{"compound": "tetragonal Mg2CdPI2Cl", "space_group": "P4/mmm", "system": "-1% uniaxial strain along [001]", "method": "PET-OMAD-S (machine-learned potential)", "ΔE vs. the undeformed cell [meV/atom]": 0.713, "applied uniaxial stress (σ > 0 for tension) [GPa]": -0.917}
{"compound": "monoclinic ordered Sn0.2Ge0.4Si0.4", "space_group": "Cm", "system": "+1.5% biaxial strain in the (001) plane", "method": "r2SCAN", "cell volume per atom [A^3/atom]": 24.3}
{"compound": "molybdenum diselenide (MoSe2)", "system": "ultrathin sheet, +1% uniaxial strain along a shortest lattice vector", "method": "SCAN", "ΔE vs. the undeformed cell [meV/atom]": 1.110, "uniaxial membrane stress (negative in compression) [N/m]": 1.084}
{"compound": "rhombohedral ordered Hf0.4Ti0.6N", "space_group": "R-3m", "system": "-1% biaxial strain in the (0001) plane", "method": "PET-OMat-S (machine-learned potential)", "ΔE vs. the undeformed cell [meV/atom]": 3.005, "mean biaxial stress (tension positive) [GPa]": -4.656}